At the r2SCAN+rVV10 level, ZrCp(NMe2)3 adsorbed on bare Si0.5Ge0.5(100), with buckled dimers (p(2×2)) (molecular adsorbate, areal density 0.82 nm⁻²) (remark: partly dissociated, with a bond stretched by over 18%; one random arrangement of the alloy) shows a minimum Zr-Ge distance between adsorbate Zr and surface Ge of 3.09 Å, a minimum N-Si distance between adsorbate N and surface Si of 1.87 Å, a largest change in zirconium-nitrogen bond length on adsorption of 0.430 Å, a largest change in zirconium-carbon bond length on adsorption of 0.067 Å and a largest change in carbon-nitrogen bond length on adsorption of 0.040 Å.